Task: estimate the r2SCAN with semicore states result for an O atom (bonded to 3 Ga at 1.87 to 1.96 Å) in amorphous In-Ga oxide (In:Ga = 1:5) (defect-free, quenched sample 6) (remark: such values missed their lab check; a learned potential made the glass).
Answer: C_Q (e²qQ/h) of ¹⁷O 4.97 MHz

Task: estimate the DFT-HSE06 result for N on O's site next to a vacancy of O in bixbyite In2O3 (Ia-3) (net spin 0 μB at charge +3 and 1 μB at charge +2, in a metastable form at charge +2) (remark: one charge is never the lowest (negative U); the pair isn't bound at some charges; depends on the cell's size; the host also self-traps holes; such values missed their lab check).
Answer: spectral width of the emission at T = 0 K (h⁺ capture, initial q = +2) 0.34 eV

Q: What does harmonic transition-state theory on RPBE//rev-vdW-DF2 give for Si<sub>3</sub>H<sub>8</sub>(ads) → SiH<sub>3</sub>SiHSiH<sub>3</sub>(ads) + H(ads) on iPr-amd-precovered (1.3 nm⁻²) Ni/Si-terminated NiSi(111) (1.54 nm² cell, iPr-amd: N,N'-diisopropylacetamidinate) (remark: an adsorbed state may be short-lived; only a state on top of the layer, and a chemisorbed one may have been missed; it may split as it lands; a lower path, on which other bonds change too, may exist; the reactant is unbound in this method, so this means little)?
A: The log10 k<sub>f</sub>(200 °C) in s⁻¹ is 0.0, the log10 k<sub>f</sub>(300 °C) in s⁻¹ is 2.0 and the log10 k<sub>f</sub>(400 °C) in s⁻¹ is 3.4.

Task: estimate the rev-vdW-DF2 on r2SCAN+rVV10 geometries result for the system of one Cl atom and an unsupported 1H-MoS<sub>2</sub> monolayer with one vacant S site in its upper face (remark: r2SCAN+rVV10 missed the one such barrier measured; bonds of the sheet break open; new bonds form within the sheet; the guest pulls one of the sheet's atoms from its place; partly strain, at r2SCAN+rVV10's lattice constant).
Answer: E(TS) − E(sheet) − E(free atom) for passage through the sheet 3.28 eV, transition-state energy for passing through the sheet, relative to ½ Cl<sub>2</sub> 4.70 eV and relative energy of the penetration transition state, pristine-sheet adatom reference 4.27 eV